Calculated properties

formula, symmetry, system, functional, remark, result
α-quartz SiO2, -, "pair made of a Hf-for-Si substitution and a Zr-for-Si substitution (Hf_Si–Zr_Si), charge +1, spin 1/2, about C1 symmetry, nucleus: Si with 4 O at 1.61 Å, 4.21 Å from the atom with the most spin", PBEsol on HSE06 geometries, -, spin-up minus spin-down electron count in the atom's Voronoi cell 0.000 electrons
GaN, -, "pair made of a B-for-Ga substitution and interstitial Be (B_Ga–Be_i), charge +2, Cs symmetry, local vibrational mode: the 13th highest of 13, mostly of atoms other than the defect's B and Be, in a phonon gap", DFT (r2SCAN), -, fractional contribution to the kinetic energy of the mode from one nitrogen atom located 1.56 Å from the defect boron 0.11; fractional contribution to the kinetic energy of the mode from one nitrogen atom located 1.55 Å from the defect boron 0.09; fractional contribution to the kinetic energy of the mode from one nitrogen atom located 1.46 Å from the defect boron 0.08; fractional contribution to the mode kinetic energy from a Ga atom in the neighbourhood of the defect 0.07; mode kinetic energy fraction on the defect B 0.06; mode kinetic energy fraction on the defect Be 0.04
CuInP2S6-type monolayer of AgBiP2Se6 in its polar form, -, "polar state with its dipole up, applied field given as D/ε0, vertical, positive upward, ions clamped", DFT (PBEsol), not checked against measurements, clamped-ion out-of-plane polarizability per unit area over ε_0 (derivative of the potential step with respect to the field) 5.60 Å
non-crystalline In-Zn oxide of metal composition In:Zn = 1:2, -, "Zn atom (bonded to 3 O; to 4 O without the defect; 1.63 Å from the defect) at an O vacancy with one H 2.9 Å away (charge -1; as H on metal; the missing O was bonded to 1 In and 3 Zn; the metals nearest to the vacant site are Zn at 1.5 Å, Zn at 1.6 Å, Zn at 1.9 Å, In at 2.7 Å and In at 2.9 Å)", HSE06 on r²SCAN geometries, "such values missed their lab check; a learned potential made the glass; metals trap two of the electrons, and in HSE06 such forms are almost never as stable as charge +1", ⁶⁷Zn C_Q 10.3 MHz
gaseous BMe2(hfac), -, name: (hexafluoroacetylacetonato)dimethylborane, binary-encounter-Bethe (BEB) theory on G0W0 levels//ωB97X-D3(BJ), not checked against measurements, 100 eV total electron ionisation (EI) cross-section 25.4 Å²; 200 eV total electron ionisation (EI) cross-section 22.1 Å²; 500 eV total electron ionisation (EI) cross-section 14.0 Å²; 1000 eV total electron ionisation (EI) cross-section 8.74 Å²
monoclinic ZrO2, -, "pair made of a Sc-for-Zr substitution and a Sc-for-Zr substitution (Sc_Zr–Sc_Zr), charge -1, spin 1/2, about C1 symmetry, nucleus: Sc with 7 O at 2.06 to 2.27 Å, part of the defect, 2.15 Å from the atom with the most spin", PBEsol on HSE06 geometries, not checked against measurements; this charge is never the stable one, e²qQ/h of ⁴⁵Sc -5.55 MHz
oxidative attack of aqueous ClO⁻ on the Ge–Si bond of the Ge(SiH3)2(OH)–SiH3 cluster model of SiGe, -, "explicit solvation by 3 extra waters, 1 molar etchant, oxidation in more than one elementary step", LC-ωPBE-D3(BJ)/SMD//B3LYP-D4, "this method missed its lab check; only the oxidant's O transfer was searched, and its Cl transfer may be much faster; ωB97M-V's barriers for Ge and SiGe are far above those from measured etch rates", Gibbs free energy of activation ΔG‡ at 25 °C for the greatest climb from the reactants or any previously reached minimum 58.2 kJ/mol; log10(k_Eyring/s⁻¹) per bond at 25 °C with 1 mol/L etchant 2.6
fluorine-terminated m-HfO2(-111) with a F surface density of 18.3 nm⁻², -, "etch step HBr(g) → Br (on 1 Hf) + H (on 1 O), with the surface's Hf-F and Hf-F formed, and O-Hf and Hf-F parted (HBr splitting its H-Br bond, starting over Hf and O), surface area of 1.31 nm² per cell", r²SCAN+rVV10, "the saddle covers only a later part of the step; the surface is metastable, as it has a lower form", interatomic Br-H distance in the activated complex (bond cleaved by the reaction) 1.71 Å; lower-bound estimate of the imaginary harmonic frequency at the transition state 484 cm^-1
Al4Sb3As, #215, "interstitial Pd (Pd_i), chemically ordered alloy", DD-RSH-CAM, "a lower state may be missing; unreliable, as a larger cell changes the relaxation energy greatly; this method missed its lab check on levels", Franck–Condon shift for electron capture at charge +1 0.16 eV
gaseous Sc(OAc)3, -, name: tris(acetato)scandium, binary-encounter-Bethe (BEB) theory on Hartree-Fock orbitals with an ωB97M-V threshold, not checked against measurements, "k_iz (Maxwellian, T_e = 2 eV) 2.2e-16 m³/s; k_iz (Maxwellian, T_e = 3 eV) 2.3e-15 m³/s; k_iz (Maxwellian, T_e = 5 eV) 1.9e-14 m³/s; k_iz (Maxwellian, T_e = 10 eV) 1.2e-13 m³/s"
single Mn adatom on one-layer WS2, -, -, transition-state theory on HSE06//r²SCAN+rVV10 with r²SCAN+rVV10's prefactor, "the same calculation in r2SCAN+rVV10 missed its lab check on barriers; functionals disagree on its spin; only a scale, as the barrier is under 3 kT", hop frequency per pathway in the easiest direction at 25 °C 2.6e+12 s⁻¹; hop frequency per pathway in the easiest direction at 100 °C 2.7e+12 s⁻¹; hop frequency per pathway in the easiest direction at 250 °C 2.8e+12 s⁻¹; hop frequency per pathway in the easiest direction at 400 °C 2.9e+12 s⁻¹
non-crystalline Ga-Zn oxide of metal composition Ga:Zn = 1:1, -, "H atom (neighbours Zn at 1.57 Å (which has 3 O), Ga at 1.84 Å (4 O); nearest O at 2.32 and 2.50 Å) at an O vacancy holding one H (charge -1; as H on metal; the missing O was bonded to 1 Ga and 3 Zn; nearest metals Zn at 1.7 Å, Ga at 1.7 Å, Zn at 1.8 Å, Zn at 2.1 Å and Zn at 3.7 Å)", DFT (r2SCAN), "such values missed their lab check, which had only other elements; a learned potential made the glass; it may ionize in a larger cell; metals trap two of the electrons", C_Q(²H) 0.067 MHz; electric field gradient asymmetry parameter 0.30
zinc-blende GaAs, F-43m, "interstitial Ni, charge 0, atom: Ga with 1 Ni at 2.42 Å and 4 As at 2.44 to 2.52 Å, 2.4 Å from the defect", DFT (r2SCAN), -, ground-state q_Bader(Ga) 0.63 e; Ga Bader charge variation ΔQ with respect to the perfect lattice -0.04 e
Ir, #225, "As randomly substituted for Ir, 2.9 defects per 100 lattice sites", r²SCAN on PBEsol geometries, -, approximate relative contribution of iridium to the PDOS at E_F 99 %; approximate relative contribution of arsenic to the PDOS at E_F 1 %
gas-phase formation of Re(C2H5)F5 and Al(C2H5)2F from ReF6 and Al(C2H5)3 via ligand exchange, -, -, transition-state theory with Eckart tunneling on r²SCAN-D4//ωB97X-D3(BJ), not checked against measurements; strong spin-orbit coupling is left out, base-10 logarithm of the limiting high-pressure rate constant k_∞ in cm³ molecule⁻¹ s⁻¹ at 100 °C -14.2; base-10 logarithm of the limiting high-pressure rate constant k_∞ in cm³ molecule⁻¹ s⁻¹ at 200 °C -14.5; base-10 logarithm of the limiting high-pressure rate constant k_∞ in cm³ molecule⁻¹ s⁻¹ at 300 °C -14.7; base-10 logarithm of the limiting high-pressure rate constant k_∞ in cm³ molecule⁻¹ s⁻¹ at 400 °C -14.8
H diffusion along the coincidence interface of Ru(0001) with two sheets of graphene, -, "lattice-matched at 13:16 surface cells with a 13.9° twist, mismatch strain of -1% and -1% taken up by graphene", rev-vdW-DF2, the same calculation in r2SCAN missed its lab check; an idealized interface, segregation energy referenced to the solute's lowest-energy site in bulk Ru (negative values favor segregation) -0.51 eV
hydroxylated wurtzite ZnO(0001) surface with a bridging OH density of 5.6 nm⁻², -, "reaction OH* + MeOH → OMe* + H2O (surface group's replacement), A = 1.08 nm² per surface cell", rev-vdW-DF2//r²SCAN+rVV10, not checked against measurements; the polar slab has an unscreened field; the product isn't quite the equation's, "E(separated products) − E(separated reactants) 0.07 eV; reaction energy to the adsorbed product state, referenced to the separated reactants, before desorption -1.17 eV; desorption energy E_des (gaseous product) 1.24 eV"
interstitially incorporated Si in amorphous NbN, -, "optimized from starting points in the largest free-volume pockets, avg. over sites", DFT (r2SCAN), this method missed its lab check; a learned potential made the glass; other atoms move most in some hops; the glass settled further at some sites; single hops understate the barrier to diffusion, "single-hop diffusion barrier, easiest hop 1.45 eV; transition-state solution energy for the easiest hop, relative to bulk silicon 2.08 eV"
reaction Ni(CH2CHCH2)(Cp)* → Ni(CH2CHCH)(Cp)* + H* on Ni/Si-terminated NiSi(111) precovered with 1.7 CH2CHCH2 per nm², -, in-plane cell area 1.16 nm², harmonic transition-state theory on r²SCAN+rVV10//rev-vdW-DF2, "the same calculation in rev-vdW-DF2 missed its lab check on clean surfaces' barriers; may be too fast, as any rise to the separated fragments isn't counted", "log₁₀ of the forward rate constant k_f (s⁻¹) at 200 °C 2.8; log₁₀ of the forward rate constant k_f (s⁻¹) at 300 °C 4.7; log₁₀ of the forward rate constant k_f (s⁻¹) at 400 °C 6.0; base-10 logarithm of the reaction probability per incident gas molecule at 300 °C, if not blocked by the layer 0.0"
interstitial O in amorphous In-Ga-O with an In/Ga atomic ratio of 3/1, -, "site whose relaxed q = 0 state is a peroxy group, bonds in Å: first O to Ga 2.07, In 2.25 and In 2.61, second O to In 2.05 and 2.19", HISS, "a learned potential made the glass; not checked against measurements, and a related check on crystals missed; a single hole may be bound too weakly; one site in one model; includes a lasting rearrangement of the glass; a lower form of another sort isn't counted", correlation energy U 0.03 eV
Mo3Si, #223, "interstitial B (B_i), other low-energy B position, 5 Mo + 2 Si coordination, distance to nearest ideal Mo site 1.51 Å", DFT (r2SCAN), "rough, from a coarse k-mesh", relaxation volume 10.2 Å^3
aqueous cleavage of the Si-Sb bond of SiH2(OH)-SbH2 (a cluster model of antimony-doped silicon) by HF with H3O⁺, -, "associative mechanism, 3 additional explicit waters, preformed etchant complex at 1 mol/L", ωB97M-V/C-PCM//B3LYP-D4, this method missed its lab check, "G_rel of the reactant complex (RC) at 25 °C, with the infinitely separated reactants set to zero 24.6 kJ/mol; Gibbs free energy of the first transition state (Si-F bond formation and H transfer) relative to the separated reactants at 25 °C 81.8 kJ/mol; free energy of the adduct intermediate relative to the isolated reactants at 25 °C 79.8 kJ/mol; G_rel of transition state 2 (H transfer and Si–Sb bond rupture, 25 °C, zero at the isolated reactants) 86.6 kJ/mol; free energy of the product complex with respect to the isolated reactants at 25 °C -71.4 kJ/mol"
reactant complex of the gas-phase reaction Mo(N(CH3)2)4 + cyclo[OSiH2OSiH2] → Mo(OSiH2OSiH2N(CH3)2)(N(CH3)2)3, -, singlet; second reactant: a molecular model of a siloxane ring of two Si; surface modeled: silica, ωB97X-V, -, Mo–N distance (bond broken in the reaction) 2.12 Å; Mayer bond order of the Mo–N bond broken in the reaction 0.59; Si–O distance (bond broken in the reaction) 1.77 Å; Mayer bond order of the Si–O bond broken in the reaction 0.86; d(Mo–O) for the bond formed by the reaction 4.10 Å; Mayer bond index of the Mo-O bond that the reaction creates 0.00
bimolecular gas-phase insertion step GeH2 + B(CH3)3 → CH3B(CH3)GeH2CH3, -, -, CCSD(T)//ωB97X-D3(BJ), -, heat of reaction ΔH at 298 K -135.2 kJ/mol
AlN, -, "pair made of a B-for-Al substitution and a Ge-for-Al substitution (B_Al–Ge_Al), charge 0, spin 1/2, about C1 symmetry, nucleus: Al with 4 N at 1.85 to 1.90 Å, 3.24 Å from the atom with the most spin", hybrid DFT (HSE06), this charge is never the stable one; the isotropic part lacks core polarization, ²⁷Al isotropic hyperfine coupling constant 38.0 MHz; ²⁷Al dipolar hyperfine coupling b (A_∥ = a_iso + 2b) 2.78 MHz
rocksalt BaO with 1 Ba replaced by Ca in a supercell of 16 formula units, -, "SG R3m, σ_ij = 0", r²SCAN+rVV10, not checked against measurements, ECN of Ca 5.4; largest calcium shift from the ideal position 0.11 Å; largest oxygen shift from the ideal position 0.24 Å
Mo diffusing along the (11-22)[1-100] STGB of hcp Ru, -, -, DFT (r2SCAN), this method missed its lab check, segregation energy referenced to the solute's lowest-energy site in bulk Ru (negative values favor segregation) -0.15 eV
wurtzite-type GaN with magnesium substituted on 16.7% and silicon on 16.7% of the cation sites, -, "(0001) epitaxial film, biaxial strain of +2%, alloy modelled by one Ga32Mg8Si8N48 SQS, spatially uniform P reversal passing through hexagonal BN-like layers", DFT-LDA, the same calculation in r2SCAN+rVV10 missed its lab check; real films switch at far lower fields, "intrinsic coercive field for forward switching, from the steepest slope of the energy path 34.6 MV/cm; ideal coercive field from the steepest point of the switching energy profile, backward 34.8 MV/cm"
alpha-quartz GeO2, #152, "pair made of a Hf-for-Ge substitution and interstitial H (Hf_Ge–H_i), charge +1, atom: Hf with 4 O at 1.91 to 2.08 Å, part of the defect", DFT (r2SCAN), -, ground-state q_Bader(Hf) 2.60 e
cleavage of the Si–Si bond in the Si cluster model SiH(SiH3)2-SiH3 by HF in water, -, "extra explicit H2O: 2, etchant: 1 mol/L, pathway: direct, no adduct", LC-ωPBE-D3(BJ)/SMD//B3LYP-D4, this method missed its lab check, "G_rel of the reactant complex (RC) at 25 °C, with the infinitely separated reactants set to zero 30.8 kJ/mol; G(TS) − G(separated reactants) at 25 °C for forming Si-F, breaking Si-Si and transferring 3 H 148.5 kJ/mol; free energy of the product complex with respect to the isolated reactants at 25 °C -23.5 kJ/mol"
non-crystalline Ga-Zn oxide of metal composition Ga:Zn = 1:2, -, "Zn atom (bonded to 4 O; to 5 O without the defect; 3.73 Å from the defect) at interstitial H (charge -1; as H on metal; nearest metals Zn at 1.6 Å, Zn at 1.6 Å, Ga at 3.0 Å, Zn at 3.5 Å and Zn at 3.6 Å)", HSE06 on r²SCAN geometries, such values missed their lab check; a learned potential made the glass; usually not the lowest form at this charge; includes a lasting rearrangement of the glass, ⁶⁷Zn C_Q -18.1 MHz
bare (111)-oriented palladium surface, -, "C atom (bonded to H, 2 C and Ru; C-C 1.43 to 1.44 Å, C-Ru 2.17 Å; one of 3 alike) of intact adsorbed Ru(EtCp)2, adsorption density 0.95 nm⁻²", PBEsol ΔSCF on r²SCAN+rVV10 geometries, "not checked against measurements; partly dissociated, with a bond stretched by over 18%", "core-level C 1s binding-energy shift (relative to C bonded to H, 2 C and Ru in gaseous Ru(EtCp)2, a mean over 3 such atoms, after adding the adsorbate-free surface's work function) 0.00 eV"